First-principles data

DFT-r2SCAN run on tetragonal ordered GaP0.25As0.75 (space group P-4m2, #115), Si-on-P substitution, 1 in 4 finished: substitution energy = 1.75 eV